{"formula": "garnet-type Ca3O12Te2Zn3", "case": "ion: Mn2+, site: Ca", "xc": "r2SCAN+U, scaled to measurement", "Mn²⁺ luminescence energy from r2SCAN+U [eV]": 2.37}
{"formula": "Bi2O2Se", "sg": "I4/mmm", "xc": "r2SCAN+rVV10", "volumetric mass density [g/cm3]": 9.58, "energy relative to competing phases [meV/atom]": -70, "cohesive energy (E_coh) [eV atom⁻¹]": 3.81}
{"formula": "lithium bismuth tantalum oxide Li6BiTaO8", "sg": "P2", "case": "neutral O-site vacancy (VO), O-rich", "xc": "HSE06 hybrid DFT", "E_form [eV]": 1.38}
{"formula": "F2O4SSn", "sg": "P21/c", "xc": "r2SCAN+rVV10", "shear modulus [GPa]": 37, "modulus of elasticity [GPa]": 89}
{"formula": "inverse perovskite InLa3O", "xc": "r2SCAN meta-GGA", "atomic volume [Å3/atom]": 26.3}
{"formula": "Fe3Pt", "sg": "Pm-3n", "case": "(100) surface", "xc": "r2SCAN meta-GGA", "E_surf [J m-2]": 2.20}
{"formula": "Cl2GeMo2Te4", "sg": "P-3m1", "xc": "rev-vdW-DF2", "magnetic moment [μ_B/atom]": 0.00}
{"formula": "nickel rhodium oxide Ni3Rh2O6", "sg": "C2/m", "case": "(131)-oriented surface, on: cation", "xc": "r2SCAN+U", "remark": "with the H2O split", "energy change upon H2O adsorption on a metal or metalloid ion [eV]": -1.18, "ΔΔE_ads(H2O − NH3) at a metal/metalloid ion site [eV]": 0.49}
{"formula": "rubidium tin sulfide Rb2SnS3", "sg": "Cmc21", "xc": "r2SCAN+rVV10", "volumetric mass density [g/cm3]": 3.48, "energy relative to competing phases [meV/atom]": 35, "cohesive energy (E_coh) [eV atom⁻¹]": 3.48}
{"formula": "cubic Cl3CsSn", "xc": "r2SCAN meta-GGA", "K0 [GPa]": 26}
{"formula": "cesium magnesium tantalum oxide CsMgTaO4", "sg": "I-4", "xc": "r2SCAN meta-GGA", "atomic volume [Å3/atom]": 22.1}
{"formula": "MgNi3N", "sg": "Pm-3m", "case": "(100) surface, no spin", "xc": "r2SCAN meta-GGA", "E_surf [J m-2]": 1.56}
{"formula": "F4GeO2Sn", "sg": "P-1", "case": "(101)-oriented surface", "xc": "band alignment in G0W0 (on r2SCAN's bands)", "G₀W₀ ionisation potential (IP) [eV]": 11.44, "electron affinity χ of the lowest-energy surface from G_0W_0 [eV]": 6.21}
{"formula": "CsErO2", "sg": "P63/mmc", "xc": "r2SCAN meta-GGA", "remark": "4f moments left out", "magnetic moment [μ_B/atom]": 0.00}
{"formula": "AsGa2Ge2Te", "sg": "R3m", "xc": "r2SCAN+rVV10", "shear modulus [GPa]": 30, "modulus of elasticity [GPa]": 74}
{"formula": "MgHg3Te4", "sg": "P-43m", "xc": "r2SCANh", "atomic volume [Å3/atom]": 34.7}
{"formula": "AgAlIn2Sb2Te2", "sg": "P-4m2", "xc": "G0W0 from r2SCAN (with r2SCAN's spin-orbit coupling added)", "calculated minimum direct band gap (G0W0+SOC) [eV]": 0.69, "calculated offset of the smallest direct gap above the band gap in G0W0 with SOC [eV]": 0.00}
{"formula": "Hf2O7Y2 pyrochlore", "case": "(110)-oriented surface", "xc": "r2SCAN+rVV10", "E_surf [J m-2]": 1.65}
{"formula": "cadmium beryllium telluride CdBeTe2", "sg": "Pna21", "xc": "r2SCAN+rVV10", "K0 [GPa]": 51}
{"formula": "scandium zirconium nitride Sc8Zr7N6", "sg": "R-3m", "xc": "r2SCAN, from the Fermi surface", "average plasma frequency [eV]": 2.54}
{"formula": "Li3AlHfO5", "sg": "Cm", "xc": "r2SCAN meta-GGA", "E_form [eV atom⁻¹]": -2.95}
{"formula": "palladium boride Pd16B3", "sg": "C2/c", "case": "(100)-oriented surface", "xc": "r2SCAN meta-GGA", "E_surf [J m-2]": 1.73}
{"formula": "W2OsN", "sg": "P63/mmc", "case": "(10-10) surface", "xc": "r2SCAN meta-GGA", "E_surf [J m-2]": 2.97}
{"formula": "Ta2BC", "sg": "Cmcm", "case": "(111) surface", "xc": "r2SCAN meta-GGA", "work function [eV]": 3.99}